At the DFT-r2SCAN level, Zr2HgAl [P4/mmm, No. 123] shows a density of states within about 0.2 eV of the Fermi energy of 0.694 states/eV per atom and a Fermi-surface average of vF of 4.229 10⁵ m/s.

At the SevenNet-0 (machine-learned potential) level, Mo2Cr3 [I4/mmm, No. 139] shows a second-order elastic constant C11 of 303.5 GPa, a second-order elastic constant C12 of 214.1 GPa, a second-order elastic constant C13 of 196.5 GPa, a second-order elastic constant C33 of 263.8 GPa and a second-order elastic constant C44 of -13.51 GPa.